Task: estimate the r²SCAN result for SrInGa3 (Cmcm, orthorhombic).
Answer: average volume of strontium atoms by Bader partitioning 19.9 Å3, average volume of indium atoms by Bader partitioning 26.3 Å3 and average volume of gallium atoms by Bader partitioning 24.1 Å3